Simulation summary

compound, symmetry, system, theory, remark, change in unrelaxed cleavage energy per Zr atom with respect to the pristine crystal [eV], peak tensile stress in unrelaxed cleavage [GPa], relative change in peak traction with respect to the pure crystal [%]
Cu, Fm-3m, "(111) cleavage with Zr replacing Cu atoms at the fracture plane, 4.52 Zr atoms/nm² (1 per 4 primitive surface cells), charge-neutral supercell, cleaved between atomic layers 2.06 Å apart", DFT (r2SCAN), not checked against measurements, -0.44, 19.7, -11.3